First-principles data

| Compound | Space group | System | Method | Result |
|---|---|---|---|---|
| Ta2Ga | I4/mcm, No. 140 | - | r²SCAN, intrinsic part, bands filled at 300 K | SHC for spin along the spin-current direction (r2SCAN) 13 ħ/e S/cm; intrinsic spin Hall conductivity calculated with r²SCAN -721 ħ/e S/cm |
| CaWO4 | I41/a, No. 88 | - | perturbation theory (r²SCAN+U) | high-frequency dielectric constant used as input to AMSET 3.6 |
| FeB-type MnB | - | gap: HSE06, wavelength: 193, period: 100, width: 30, height: 150 | Meep, on r²SCAN | wire-grid polarizer extinction ratio at 193 nm 24.0 dB; WGP transmittance at 193 nm 29 % |
| Ca3Ta6O11 | P-3m1, No. 164 | - | HSE06 | calculated band gap E_g 1.53 eV |